Q: What does r²SCAN give for an As dangling bond backed by one each of Al, Ga and In, with an S atom added, near the interface of Al₂O₃ on As-terminated In₀.₅Ga₀.₅As(001) (within In₀.₅Ga₀.₅As at 0.8 Å from interface 2, formed by Al₂O₃ and the lower In₀.₅Ga₀.₅As(001) surface terminated by arsenic) (remark: one site in one model; shallow levels aren't counted; a lower structure may be missing; the passivant also bonds to other atoms; a nearby site is lower; a lower state of another sort isn't counted)?
A: The energetically favoured charge state with EF at the top of the In₀.₅Ga₀.₅As valence band is 0.00 e and the q (EF at In₀.₅Ga₀.₅As CBM) is -1 e.